When a (001)-oriented pyrite-type CdSe<sub>2</sub> surface (d<sub>slab</sub> = 10.1 Å) is calculated with GGA-PBE, the ionisation energy is 4.95 eV.

When a (11-20) film of BeSiP2 (about 11 Å thick (on the ordered crystal's own axes)) is calculated with HSE03, the ionisation energy is 5.58 eV.

We ran GGA-PBEsol on a neutral Sb vacancy in RbMnSb [P4/nmm] (under -1.5% of biaxial strain in the (001) plane (on the ordered crystal's own axes), 24-atom cell) and found that its average outward relaxation of the first-neighbor shell around the defect is -0.249 Å and its greatest distance moved by any host atom is 0.314 Å.

We ran GGA-PBE on a (010)-oriented ordered NiGe<sub>0.5</sub>Si<sub>0.5</sub> surface [Pmc2<sub>1</sub>] (d<sub>slab</sub> = 11.5 Å) and found that its mean nearest-neighbour distance is 2.306 Å, its distance between the top and bottom atomic planes of the slab is 10.10 Å and its minimum interatomic distance is 2.231 Å.

When a free-standing 2D crystal of CdI2-type ferrous bromide (thickness 1 layer) is calculated with rev-vdW-DF2, the average DOS within approximately ±0.2 eV of the Fermi level is 0.954 states/eV per atom, the near-E<sub>F</sub> spin polarization is -100 % and the largest on-site spin moment is 3.452 μB.

We ran MACE-MPA-0 (machine-learned potential) on diamond-cubic germanium [Fd-3m] and found that its longitudinal sound speed in the polycrystalline material is 5.019 km s⁻¹, its polycrystalline transverse sound velocity is 2.867 km s⁻¹ and its Debye characteristic temperature from elastic data is 331.7 K. As measured, it has a longitudinal speed of sound of 5.5 km/s (single crystal), a transverse speed of sound of 3.26 km/s and a Debye temperature of 374 K (diamond, 300 K).

When a (11-20)-oriented BrCl<sub>2</sub>Na<sub>3</sub> surface [P-6m2] (d<sub>slab</sub> = 4.0 Å) is calculated with PBE+D3(BJ), the electron affinity χ is 2.20 eV.

We ran GGA-PBEsol on a (010)-oriented ordered Hf<sub>0.5</sub>Zr<sub>0.5</sub>O<sub>2</sub> surface [Pc] (d<sub>slab</sub> = 5.3 Å) (remark: doubtful: it includes the strain energy of another functional's geometry) and found that its surface energy σ is 1.41 J/m2.

We ran GGA-PBE on a neutral N vacancy (site 1 of 2) in Hf5CN4 [R-3m] (30-atom cell) and found that its average outward relaxation of the first-neighbor shell around the defect is 0.053 Å and its greatest distance moved by any host atom is 0.075 Å.

When a Si substitutional on Ge (Si<sub>Ge</sub>) in Al<sub>2</sub>Ge<sub>2</sub>La [P-3m1] (1 out of 12) is calculated with GGA-PBE, the lattice parameter a is 4.325 Å, the lattice constant c is 7.018 Å, the average nearest-neighbor distance at the 4-coordinate dopant site is 2.538 Å and the lattice volume change on a per-atom basis is -0.446 %.

We ran HSE06@PBE on a (11-20)-oriented ordered Cd<sub>0.5</sub>Zn<sub>0.5</sub>S surface [R3m] (d<sub>slab</sub> = 4.0 Å) and found that its calculated E<sub>g</sub> is 3.40 eV.

We ran HSEsol on a (10-10)-oriented AlN<sub>3</sub>Sc<sub>2</sub> surface [P-3m1] (d<sub>slab</sub> = 13.4 Å) and found that its calculated minimum direct band gap is 1.842 eV.

When ordered Hf<sub>0.25</sub>Zr<sub>0.25</sub>Ti<sub>0.5</sub>O<sub>2</sub> [P2] is calculated with GGA-PBE, the Γ-point frequency of the computational cell's topmost phonon branch is 788.2 cm⁻¹ and the alloy formation enthalpy from the P2/c parent compounds HfTiO<sub>4</sub> and ZrTiO<sub>4</sub> is 0.144 meV/atom.

We ran r²SCAN on a (110)-oriented rock-salt sodium iodide surface (d<sub>slab</sub> = 6.8 Å) and found that its ionisation energy is 5.69 eV. Measurements on NaI (Fm-3m) find an ionisation energy of 7.3 eV (photoemission threshold).

We ran GGA-PBE on the (11-20) surface of CoAg [R-3m] (6.8 Å film) and found that its surface energy σ is 1.06 J/m2.

We ran GGA-PBE on a (11-20)-oriented CMoNTa surface [P-6m2] (d<sub>slab</sub> = 5.4 Å) and found that its vacuum work function is 3.66 eV.

When a (110)-oriented L10 NiPd surface [P4/mmm] (d<sub>slab</sub> = 11.3 Å) is calculated with GGA-PBE, the average DOS within approximately ±0.2 eV of the Fermi level is 1.552 states/eV per atom, the near-E<sub>F</sub> spin polarization is -74.85 % and the largest on-site spin moment is 0.884 μB.

When SiO2 [P6222] is calculated with GGA-PBE (remark: doubtful), the hole conductivity effective mass (directional harmonic mean) is 3.014 m0.

We ran GGA-PBE on a (001)-oriented C54-titanium disilicide surface (d<sub>slab</sub> = 10.6 Å) (remark: doubtful: it includes the strain energy of another functional's geometry) and found that its surface energy σ is 1.87 J/m2.

When a neutral Te-on-Se antisite defect (Te<sub>Se</sub>) in CdPbSeTe [R3m] (calculated in a cell of 28 atoms) is calculated with GGA-PBEsol, the calculated HOMO-LUMO gap is 0.000 eV.

When a (11-20)-oriented CoFe surface [R-3m] (d<sub>slab</sub> = 6.2 Å) is calculated with MACE-MPA-0 (machine-learned potential), the surface energy σ is 2.35 J/m2.

When ScIn2Al3N6 [P31m] is calculated with GGA-PBEsol, the calculated widest band gap in the vicinity of the Fermi level is 2.147 eV and the calculated HOMO-LUMO gap is 2.147 eV.

We ran PBE+D3(BJ) on ordered Cd<sub>0.5</sub>Zn<sub>0.5</sub>Cl<sub>2</sub> [C2/m] and found that its lowest zone-center optical phonon frequency (negative if imaginary) is 56.26 cm⁻¹.

We ran rSCAN on PbSeSn<sub>2</sub>Te<sub>2</sub> [P3m1] (remark: doubtful: it includes the strain energy of another functional's geometry) and found that its heat of formation is -0.38 eV per atom.

When zinc-blende ZnSe [F-43m] is calculated with GGA-PBEsol, the lattice parameter a is 5.631 Å, the ρ is 5.370 g/cc, the mean nearest-neighbour distance is 2.438 Å and the mean bond length at the Se site for 4-fold coordination is 2.438 Å. As measured, it has a = 5.668 Å (cubic, 300 K) and a density of 5.266 g/cm³.

We ran r2SCAN+rVV10 on a neutral Sr-site vacancy (V<sub>Sr</sub>) in strontium hexaboride (SrB<sub>6</sub>) [Pm-3m] (56-atom host supercell, B-rich regime) (remark: doubtful: it includes the strain energy of another functional's geometry) and found that its formation energy is 2.39 eV.

When platinum dibismuthide (PtBi<sub>2</sub>) [I4/mmm] is calculated with GGA-PBEsol, the heat of formation is -0.12 eV per atom.

We ran GGA-PBEsol on ordered Ga<sub>0.5</sub>Al<sub>0.5</sub>N [Pmc2<sub>1</sub>] (remark: doubtful: it includes the strain energy of another functional's geometry) and found that its heat of formation is -0.99 eV per atom.

When B<sub>2</sub>CaN<sub>6</sub>Zn<sub>5</sub> [I4/mmm] is calculated with MACE-MPA-0 (machine-learned potential) (remark: doubtful: the cell and its end members may not have kept one structure), the alloy formation enthalpy from the P4/mmm parent compounds Ca<sub>3</sub>BN<sub>3</sub> and Zn<sub>3</sub>BN<sub>3</sub> is 61.44 meV/atom.

When a neutral Ge-on-Si antisite defect (Ge<sub>Si</sub>) (site 1 of 9) in ordered Ge<sub>0.1</sub>Si<sub>0.9</sub> [Cm] (calculated in a cell of 30 atoms) is calculated with r²SCAN, the average outward relaxation of the first-neighbor shell around the defect is 0.035 Å and the greatest distance moved by any host atom is 0.036 Å.

We ran LDA on the (001) surface of iron diantimonide (FeSb<sub>2</sub>) [Pnnm] (d<sub>slab</sub> = 7.8 Å) (remark: doubtful) and found that its vacuum work function is 4.39 eV.

When a Se substitutional on Te (Se<sub>Te</sub>) (3-fold site) in In<sub>3</sub>Te<sub>4</sub> [R-3m] (1 out of 16) is calculated with r2SCAN+D3(BJ), the average DOS within approximately ±0.4 eV of the Fermi level is 0.220 states/eV per atom.